Calculations on a C atom (in C4F4; bonded to C, and to 3 Al of the surface) of reacted hexafluorobutadiene (split into 2 × F (on Al) and C4F4 (on Al)) on clean (111) surface of aluminum (coverage 0.91 per nm²) with r²SCAN+rVV10 (remark: other products may be lower) yield a bond length C-C of 1.45 Å, a shortest bond length C-Al (to the surface) of 1.98 Å, a longest bond length C-Al (to the surface) of 1.99 Å and a height above the adsorbate-free surface's top heavy atom of 1.0 Å. With DFT-r2SCAN, we obtain for C on O's site next to C on O's site in HfO2 (Pca21) (charge -1, at a 4-fold site of O, C1 symmetry) a bond length C-C (at the defect) of 1.480 Å and a net spin moment of 1 μB. With r²SCAN+rVV10, we obtain for a C atom (bonded to 3 C and Ga; one of 3 alike) of intact adsorbed Ga(tBu)3 on α-cristobalite SiO2(101) with 4.9 single silanols per nm² (coverage 0.61 per nm²) a bond length C-C of 1.53 Å, a bond length C-Ga of 2.03 Å and a height above the adsorbate-free surface's top heavy atom of 2.4 Å. With RPBE, we obtain for C_{N}-C_{B} in hexagonal BN (at the measured lattice, charge -1, C2v symmetry) a bond length C-C (at the defect) of 1.400 Å.